Simulation summary

| formula | symmetry | case | functional | mean atomic volume [Å3/atom] |
|---|---|---|---|---|
| B$_4$N$_3$P | No. 25 | +3.6% strain applied along the [010] axis | PET-MAD-S 1.6 (machine-learned potential) | 7.4 |